According to r2SCAN+rVV10, the etch step *PtCl + *Cl → PtCl2(g) (the Pt is an adatom, and takes Cl from the terrace) on Pt(111) with a terrace Cl density of 3.7 per nm² (1.07 nm² cell) (remark: its electronic state is in doubt; the saddle may be that of another motion) has a Pt-Cl distance at the transition state (a bond that the reaction forms) of 3.31 Å, a Pt-Cl distance at the transition state (a bond that the reaction breaks, shortest of 3) of 2.70 Å, a Pt-Cl distance at the transition state (a bond that the reaction breaks, longest of 3) of 4.97 Å and a lower bound on the transition state's imaginary frequency of 73 cm-1.